Calculated properties

Formula, Case, Functional, Shortest bond length Al-O [Å], Longest bond length Al-O [Å]
hydroxyl-terminated α-Al2O3(0001) at a bridging OH coverage of 15.3 nm⁻², surface Al atom (bonded to 6 O; 1.2 Å below the surface's top heavy atom; one of 7 alike), r2SCAN+rVV10, 1.89, 1.94